- reaction Ni(CO)* → Ni* + CO* on Si-terminated NiSi2(111): harmonic transition-state theory on rev-vdW-DF2 (remark: this method missed its lab check on barriers; no saddle was found on the path) log10 of the forward rate constant in s⁻¹ (200 °C) -1.1, log10 of the forward rate constant in s⁻¹ (300 °C) 1.4, log10 of the forward rate constant in s⁻¹ (400 °C) 3.3, log10 of the backward rate constant in s⁻¹ (300 °C, per site at unit coverages) 12.5
- gas-phase reaction Al(CH2CHCH2)(CH3)2 → Al(CH2CHCH)(CH3) + CH4: transition-state theory on r2SCAN-D4//PBE0-D3(BJ) with Lindemann falloff (remark: the same calculation in ωB97M-V missed its lab check on main-group rates) log10 of the rate constant in s⁻¹ (300 °C, in 100 Pa of N2) -5.1
- non-crystalline SiO2 with 4.1 surface OH groups per square nanometer, reaction O-H* + MoCp2H2 → O-MoH(C5H5)2* + H2 (MoCp2H2 = bis(cyclopentadienyl)dihydridomolybdenum) at a full inhibitor layer of (dimethylamino)trimethylsilane (bound by SiMe3(NMe2) + H* → SiC3H9* + C2H7N; 2.8 per nm²), 1.45 nm² cell, gas at 10 Pa: transition-state theory on ωB97M-V//r2SCAN+rVV10 (remark: not checked against measurements; from a constrained structure, not a true saddle; one patch of a glass that a learned potential made; the slab has a lower form; with estimated vibrations) log10 of the net rate per site in s⁻¹, ignoring competing reactions (150 °C) -36.5, log10 of the net rate per site in s⁻¹, ignoring competing reactions (250 °C) -29.6, log10 of the net rate per site in s⁻¹, ignoring competing reactions (350 °C) -24.9
- amorphous In-Zn oxide (In:Zn = 5:1), O atom (bonded to 4 In; 2.70 Å from the defect) at an O vacancy holding one H (charge -1; as H on metal; the missing O was bonded to 3 In; nearest metals In at 1.9 Å, In at 2.0 Å, In at 2.4 Å, In at 2.7 Å and Zn at 4.0 Å): LAK on r2SCAN geometries (remark: such values missed their lab check; a learned potential made the glass; the structure isn't a minimum in HSE06; it may ionize in a larger cell; metals trap two of the electrons, and in HSE06 such forms are almost never as stable as charge +1) quadrupole coupling C_Q of ¹⁷O -2.55 MHz